r²SCAN gives ordered TiTa0.5Nb0.5 (No. 63) a volume of 17.7 Å³/atom. r²SCAN predicts that In4Pd5Mg (No. 123) has a resistivity times mean free path along worst axis of 12.4 ×10⁻¹⁶ Ω m². r2SCAN+rVV10 shifted to the HSE06 gap gives PaNa3I2Cl6 (No. 12) a refractive index at long wavelengths of 1.83, an electronic permittivity of 3.36, a refractive index at 589 nm of 1.97, a birefringence at long wavelengths of 0.039, a birefringence at 589 nm of 0.108 and an onset of direct absorption at 1 per μm of 2.20 eV. r2SCAN+rVV10 predicts that Ba2CaTe3 (P-3m1) has a mean Bader basin volume (Ba) of 29.1 Å³, a mean Bader basin volume (Ca) of 15.6 Å³ and a mean Bader basin volume (Te) of 53.8 Å³.